Within r2SCAN+rVV10, the reaction BuPO3H2 → C4H10O3P* + H* (by C-H scission; BuPO3H2 = butylphosphonic acid) on W(110) (clean surface) (1.13 nm² cell) is found to have a QTAIM charge of the reacting C atom at the transition state of -0.92 e and a QTAIM charge of the reacting H atom at the transition state of -0.09 e.